HSE06 predicts that RbKGe<sub>2</sub>H<sub>6</sub> (Pm) has an elastic Debye temperature of 200.9 K. PBEsol gives InAl<sub>4</sub>As<sub>4</sub>Sb (I-4m2) (constrained to the GaAl<sub>4</sub>As<sub>4</sub>Sb lattice) an elastic Debye temperature of 316.7 K.